Calculated properties

We ran harmonic transition-state theory on optB88-vdW//rev-vdW-DF2 on the reaction Al(CH3CH(CH2)CH3)2(acac)* → Al(CH3CH(CH2)CH3)2* + acac* on Al-terminated RuAl(100) (acac: acetylacetonate) (remark: the same calculation in rev-vdW-DF2 missed its lab check on barriers; a lower path, on which other bonds change too, may exist; a much lower path may exist; no saddle, and the path may rise further) and found that its log10 of the forward rate constant in s⁻¹ (200 °C) is -10.8, its log10 of the forward rate constant in s⁻¹ (300 °C) is -6.3, its log10 of the forward rate constant in s⁻¹ (400 °C) is -3.1, its log10 of the backward rate constant in s⁻¹ (300 °C, per site at unit coverages) is 6.6 and its log10 of the reaction probability per collision from the gas (300 °C) is -0.3. We ran harmonic transition-state theory on RPBE//rev-vdW-DF2 on BO* + * → B* + O* on Al/Sc-terminated Al3Sc(111), with * a surface site (remark: the surface itself rearranges; an adsorbed atom has sunk below the surface; the saddle has no imaginary mode on a rigid slab) and found that its log10 of the backward rate constant in s⁻¹ (300 °C, per site at unit coverages) is 0.9.